PBEsol run on Mg2AsI (space group P3m1), under -0.75% of biaxial strain in the (0001) plane (on the ordered crystal's own axes) finished: a = 4.390 Å, unit cell dimension c = 7.413 Å
r2SCAN+D3(BJ) run on tetragonal tin(II) oxide, substitutional In on the Sn site (In_Sn), dopant: In, 12.5% finished: a = 3.769 Å, unit cell dimension c = 4.709 Å, average bond length at the dopant site (4 nearest neighbors) = 2.308 Å, ΔV_atom/V_atom = -2.957 %